Relaxed structures from a DFT study of these cases:
- (cyclopentadienyl)tris(dimethylamido)hafnium adsorbed on Si(100)-(2×1), with one OH and one H on each dimer, and every OH on the same side of the row
- the reaction O-H* + HfCp(NMe2)3 → O-Hf(C5H5)(NMe2)2* + HNMe2 (HfCp(NMe2)3 = (cyclopentadienyl)tris(dimethylamido)hafnium) on Si(100)-(2×1), with one OH and one H on each dimer, and every OH on the same side of the row
- the reaction O-H* + HfCp(NMe2)3 → O-Hf(NMe2)3* + CpH (HfCp(NMe2)3 = (cyclopentadienyl)tris(dimethylamido)hafnium) on Si(100)-(2×1), with one OH and one H on each dimer, and every OH on the same side of the row

They can include metastable forms and reference structures, such as a clean host or a free molecule. Learned potentials proposed many of the starting structures, and made any amorphous part.

A slab (C9H40HfN2O4Si56), relaxed in r2SCAN+rVV10 with the first 32 atoms held:
112
Lattice="10.8715 0 0 0 10.8715 0 0 0 32.5" pbc="T T F"
H 0.806 0.806 6.006
H 6.239 0.804 6
H 1.912 1.912 6.006
H 7.35 1.914 6
H 3.524 3.524 6.006
H 8.957 3.522 6
H 4.63 4.63 6.006
H 10.068 4.632 6
H 0.804 6.239 6
H 6.242 6.242 6.006
H 7.348 7.348 6.006
H 1.914 7.35 6
H 3.522 8.957 6
H 8.959 8.959 6.006
H 4.632 10.068 6
H 10.066 10.066 6.006
Si 0 0 6.928
Si 5.436 0 6.928
Si 2.718 2.718 6.928
Si 8.154 2.718 6.928
Si 0 5.436 6.928
Si 5.436 5.436 6.928
Si 2.718 8.154 6.928
Si 8.154 8.154 6.928
Si 4.077 1.359 8.287
Si 9.513 1.359 8.287
Si 1.359 4.077 8.287
Si 6.795 4.077 8.287
Si 4.077 6.795 8.287
Si 9.513 6.795 8.287
Si 1.359 9.513 8.287
Si 6.795 9.513 8.287
Si 8.132 0.022 9.642
Si 5.452 2.698 9.646
Si 10.847 2.742 9.641
Si 8.173 5.422 9.645
Si 2.696 5.459 9.644
Si 0.023 8.128 9.643
Si 5.415 8.174 9.645
Si 2.746 10.848 9.642
Si 1.365 1.363 10.91
Si 4.075 4.086 10.93
Si 6.796 6.802 10.934
Si 9.508 9.504 10.918
Si 6.789 1.354 11.074
Si 9.513 4.085 11.073
Si 1.362 6.793 11.082
Si 4.08 9.508 11.082
Si 2.711 2.721 12.242
Si 0.023 10.85 12.213
Si 5.448 5.432 12.256
Si 8.154 8.16 12.262
Si 8.149 2.72 12.455
Si 0.003 5.434 12.48
Si 2.733 8.139 12.481
Si 5.448 10.855 12.482
Si 9.58 1.27 13.656
Si 4.014 1.424 13.701
Si 1.42 4.007 13.744
Si 6.736 4.134 13.736
Si 4.163 6.722 13.745
Si 9.445 6.858 13.732
Si 1.296 9.566 13.719
Si 6.863 9.436 13.771
Si 2.213 0.511 14.898
Si 0.476 2.174 14.899
Si 4.929 3.203 14.925
Si 7.658 5.928 14.95
Si 10.36 8.667 14.928
Si 3.225 4.927 14.959
Si 5.944 7.645 15.013
Si 8.667 10.401 14.951
H 2.54 0.218 16.328
H 5.274 2.791 16.32
H 8.051 5.548 16.344
H 10.737 8.314 16.333
O 8.297 0.052 16.483
O 10.793 2.418 16.469
O 2.844 5.353 16.49
O 5.628 8.122 16.546
H 8.86 0.772 16.791
H 2.321 8.343 16.994
H 0.618 2.536 17.122
H 4.918 7.738 17.126
H 3.553 9.511 17.47
H 0.009 4.608 17.701
H 5.464 5.581 17.671
C 2.904 8.711 17.845
H 6.03 3.962 18.085
H 0.116 7.211 18.279
Hf 2.877 5.738 18.408
N 3.7 7.64 18.433
C 5.607 4.882 18.505
C 0.474 5.036 18.577
H 2.204 9.157 18.569
C 0.529 6.417 18.883
H 5.229 8.909 19.15
N 4.356 4.625 19.213
H 6.359 5.332 19.169
C 4.527 8.15 19.518
C 1.152 4.338 19.605
H 1.293 3.268 19.668
H 4.94 2.697 19.823
H 5.106 7.341 19.967
C 1.226 6.571 20.106
C 4.549 3.634 20.244
H 3.918 8.613 20.308
C 1.612 5.289 20.552
H 1.441 7.508 20.599
H 3.612 3.41 20.751
H 5.273 3.975 20.998
H 2.171 5.074 21.45

A slab (H24O4Si56), relaxed in r2SCAN+rVV10 with the first 32 atoms held:
84
Lattice="10.8715 0 0 0 10.8715 0 0 0 32.5" pbc="T T F"
H 0.806 0.806 6.006
H 6.239 0.804 6
H 1.912 1.912 6.006
H 7.35 1.914 6
H 3.524 3.524 6.006
H 8.957 3.522 6
H 4.63 4.63 6.006
H 10.068 4.632 6
H 0.804 6.239 6
H 6.242 6.242 6.006
H 7.348 7.348 6.006
H 1.914 7.35 6
H 3.522 8.957 6
H 8.959 8.959 6.006
H 4.632 10.068 6
H 10.066 10.066 6.006
Si 0 0 6.928
Si 5.436 0 6.928
Si 2.718 2.718 6.928
Si 8.154 2.718 6.928
Si 0 5.436 6.928
Si 5.436 5.436 6.928
Si 2.718 8.154 6.928
Si 8.154 8.154 6.928
Si 4.077 1.359 8.287
Si 9.513 1.359 8.287
Si 1.359 4.077 8.287
Si 6.795 4.077 8.287
Si 4.077 6.795 8.287
Si 9.513 6.795 8.287
Si 1.359 9.513 8.287
Si 6.795 9.513 8.287
Si 8.132 0.024 9.644
Si 5.458 2.697 9.644
Si 10.849 2.74 9.644
Si 8.175 5.414 9.644
Si 2.696 5.459 9.644
Si 0.022 8.133 9.644
Si 5.413 8.176 9.644
Si 2.739 10.85 9.644
Si 1.356 1.358 10.923
Si 4.077 4.078 10.922
Si 6.792 6.794 10.922
Si 9.513 9.514 10.922
Si 6.796 1.361 11.08
Si 9.513 4.077 11.079
Si 1.36 6.797 11.08
Si 4.077 9.513 11.079
Si 2.727 2.706 12.238
Si 5.444 5.426 12.246
Si 8.164 8.141 12.237
Si 0.008 10.862 12.246
Si 8.159 2.716 12.48
Si 0.004 5.434 12.475
Si 2.723 8.151 12.479
Si 5.439 10.87 12.474
Si 9.582 1.28 13.728
Si 4.014 1.423 13.728
Si 1.43 3.997 13.715
Si 6.733 4.143 13.734
Si 4.147 6.716 13.727
Si 9.449 6.859 13.728
Si 6.866 9.432 13.711
Si 1.298 9.578 13.734
Si 2.219 0.506 14.942
Si 0.498 2.211 14.946
Si 4.936 3.218 14.94
Si 3.212 4.919 14.944
Si 7.655 5.942 14.943
Si 5.935 7.649 14.945
Si 10.372 8.654 14.939
Si 8.646 10.354 14.943
H 2.585 0.148 16.347
H 5.296 2.848 16.342
H 8.022 5.584 16.347
H 10.732 8.285 16.342
O 10.855 2.609 16.479
O 2.671 5.288 16.477
O 5.421 8.055 16.475
O 8.102 10.719 16.476
H 0.525 3.252 16.947
H 5.958 8.707 16.937
H 8.661 0.433 16.995
H 3.227 5.885 16.987

A slab (C6H41HfN3O4Si56), relaxed in r2SCAN+rVV10 with the first 32 atoms held:
111
Lattice="10.8715 0 0 0 10.8715 0 0 0 32.5" pbc="T T F"
H 0.806 0.806 6.006
H 6.239 0.804 6
H 1.912 1.912 6.006
H 7.35 1.914 6
H 3.524 3.524 6.006
H 8.957 3.522 6
H 4.63 4.63 6.006
H 10.068 4.632 6
H 0.804 6.239 6
H 6.242 6.242 6.006
H 7.348 7.348 6.006
H 1.914 7.35 6
H 3.522 8.957 6
H 8.959 8.959 6.006
H 4.632 10.068 6
H 10.066 10.066 6.006
Si 0 0 6.928
Si 5.436 0 6.928
Si 2.718 2.718 6.928
Si 8.154 2.718 6.928
Si 0 5.436 6.928
Si 5.436 5.436 6.928
Si 2.718 8.154 6.928
Si 8.154 8.154 6.928
Si 4.077 1.359 8.287
Si 9.513 1.359 8.287
Si 1.359 4.077 8.287
Si 6.795 4.077 8.287
Si 4.077 6.795 8.287
Si 9.513 6.795 8.287
Si 1.359 9.513 8.287
Si 6.795 9.513 8.287
Si 8.13 0.021 9.646
Si 5.46 2.691 9.643
Si 10.85 2.741 9.643
Si 8.177 5.415 9.641
Si 2.695 5.458 9.643
Si 0.016 8.137 9.648
Si 5.414 8.177 9.643
Si 2.741 10.851 9.643
Si 1.361 1.361 10.921
Si 4.078 4.073 10.916
Si 6.798 6.796 10.918
Si 9.502 9.513 10.936
Si 6.792 1.352 11.085
Si 9.514 4.078 11.075
Si 1.36 6.8 11.076
Si 4.08 9.517 11.078
Si 2.731 2.709 12.243
Si 5.451 5.42 12.227
Si 0.009 10.87 12.241
Si 8.144 8.144 12.261
Si 8.159 2.713 12.469
Si 0.005 5.436 12.469
Si 2.728 8.154 12.471
Si 5.441 10.858 12.492
Si 9.588 1.296 13.72
Si 4.011 1.421 13.738
Si 1.436 4.01 13.714
Si 6.734 4.138 13.72
Si 4.166 6.718 13.698
Si 9.448 6.851 13.729
Si 1.299 9.58 13.723
Si 6.851 9.423 13.765
Si 2.193 0.518 14.934
Si 0.493 2.237 14.946
Si 4.934 3.228 14.933
Si 3.225 4.945 14.929
Si 7.659 5.922 14.94
Si 10.374 8.653 14.922
Si 8.669 10.371 14.933
Si 5.921 7.61 14.997
H 2.518 0.166 16.349
H 5.298 2.878 16.343
H 8.029 5.522 16.334
H 10.735 8.298 16.331
O 0.036 2.677 16.487
O 2.747 5.375 16.47
O 5.357 7.848 16.529
O 8.27 10.787 16.467
H 5.416 0.241 16.877
H 0.574 3.372 16.881
H 3.314 6.036 16.883
H 5.778 8.513 17.144
H 4.134 10.086 17.523
C 5.034 10.652 17.793
H 7.423 2.239 17.961
H 9.48 6.789 18.21
Hf 8.039 10.31 18.337
N 6.039 9.771 18.379
H 4.731 0.583 18.48
H 7.799 7.18 18.587
H 0.358 8.449 18.624
H 8.803 3.03 18.719
C 7.945 2.372 18.915
C 8.832 7.332 18.912
N 9.158 8.743 18.947
H 10.787 10.05 19.231
H 4.683 8.443 19.314
C 10.546 8.983 19.299
N 8.37 1.091 19.456
H 7.261 2.893 19.599
C 5.521 9.106 19.57
H 8.949 6.866 19.902
H 6.295 8.492 20.039
H 10.767 8.66 20.326
H 5.16 9.827 20.317
H 9.981 1.845 20.599
C 9.075 1.231 20.71
H 9.377 0.254 21.097
H 8.447 1.711 21.475

A slab (C6H41HfN3O4Si56), relaxed in r2SCAN+rVV10 with the first 32 atoms held:
111
Lattice="10.8715 0 0 0 10.8715 0 0 0 32.5" pbc="T T F"
H 0.806 0.806 6.006
H 6.239 0.804 6
H 1.912 1.912 6.006
H 7.35 1.914 6
H 3.524 3.524 6.006
H 8.957 3.522 6
H 4.63 4.63 6.006
H 10.068 4.632 6
H 0.804 6.239 6
H 6.242 6.242 6.006
H 7.348 7.348 6.006
H 1.914 7.35 6
H 3.522 8.957 6
H 8.959 8.959 6.006
H 4.632 10.068 6
H 10.066 10.066 6.006
Si 0 0 6.928
Si 5.436 0 6.928
Si 2.718 2.718 6.928
Si 8.154 2.718 6.928
Si 0 5.436 6.928
Si 5.436 5.436 6.928
Si 2.718 8.154 6.928
Si 8.154 8.154 6.928
Si 4.077 1.359 8.287
Si 9.513 1.359 8.287
Si 1.359 4.077 8.287
Si 6.795 4.077 8.287
Si 4.077 6.795 8.287
Si 9.513 6.795 8.287
Si 1.359 9.513 8.287
Si 6.795 9.513 8.287
Si 8.129 0.024 9.644
Si 5.46 2.693 9.642
Si 10.849 2.741 9.643
Si 8.176 5.414 9.642
Si 2.697 5.459 9.643
Si 0.017 8.138 9.646
Si 5.414 8.176 9.644
Si 2.739 10.85 9.643
Si 1.357 1.358 10.922
Si 4.081 4.075 10.918
Si 6.795 6.792 10.92
Si 9.504 9.516 10.929
Si 6.793 1.357 11.084
Si 9.512 4.077 11.078
Si 1.361 6.801 11.074
Si 4.078 9.515 11.078
Si 2.732 2.707 12.235
Si 5.452 5.419 12.239
Si 8.15 8.145 12.247
Si 0.003 10.87 12.245
Si 8.158 2.713 12.478
Si 0.006 5.439 12.465
Si 2.725 8.153 12.475
Si 5.44 10.861 12.484
Si 9.581 1.288 13.733
Si 4.01 1.42 13.731
Si 1.437 4.009 13.702
Si 6.738 4.138 13.737
Si 4.162 6.718 13.71
Si 9.453 6.861 13.72
Si 6.858 9.427 13.742
Si 1.294 9.58 13.725
Si 2.192 0.521 14.928
Si 0.494 2.241 14.936
Si 4.933 3.219 14.938
Si 3.22 4.935 14.933
Si 7.667 5.939 14.937
Si 10.372 8.655 14.933
Si 5.931 7.626 14.978
Si 8.653 10.364 14.954
H 2.511 0.175 16.344
H 5.284 2.842 16.346
H 8.055 5.585 16.338
H 10.749 8.275 16.33
O 0.043 2.692 16.476
O 2.713 5.339 16.471
O 5.382 7.893 16.512
O 8.208 10.769 16.471
H 0.578 3.392 16.865
H 3.258 6.001 16.91
H 5.784 8.572 17.105
H 4.879 0.35 17.281
H 8.597 2.774 17.479
H 3.95 9.75 17.553
H 7.122 3.737 17.683
C 4.626 10.466 18.035
C 7.845 3.096 18.205
Hf 7.555 0.043 18.308
H 8.795 8.438 18.324
N 5.829 9.808 18.537
H 4.067 0.099 18.836
N 7.191 1.957 18.823
H 8.356 3.717 18.955
H 10.401 8.763 18.979
H 4.852 8.043 19.177
C 9.329 8.792 19.217
H 5.374 2.949 19.263
C 5.512 8.831 19.566
N 8.887 10.124 19.592
C 6.159 2.358 19.757
H 6.423 8.358 19.935
H 9.139 8.06 20.015
H 5.684 1.484 20.213
H 4.999 9.297 20.42
H 6.573 2.973 20.569
H 10.666 10.679 20.587
C 9.58 10.629 20.755
H 9.228 0.761 20.997
H 9.414 9.986 21.631
